## Heusler GaNi2V
PBE results
formation energy from the elements: -0.28 eV per atom

## As2BiKMg4 in R-3m
HSE06 results
calculated band gap: 1.52 eV

## AgCs2F6Rb in Fm-3m
r2SCANh results
calculated minimum vertical gap between the valence and conduction bands: 2.71 eV
density ρ: 4.61 g/cm^3

## Ge3Rh4Sb6Te3 in R3
HSE06 results
calculated band gap: 0.44 eV

## Cl6HgK2Mn in I4/m
r2SCAN+U results
V/N: 26.4 Å³ per atom

## B6Ba2Ni9 in R-3m
PBE results
formation energy from the elements: -0.20 eV per atom

## Al2Si2O7 in P-1
r2SCAN results
V/N: 10.4 Å³ per atom

## ISeV in P-3m1
r2SCAN+rVV10 results
density ρ: 5.30 g/cm^3
E_compound − E_competing phases: 92 meV atom⁻¹
cohesion energy: 3.82 eV per atom